## Be2Cd3SSe4 [Imm2]
WC results
m_e*: 0.13 m0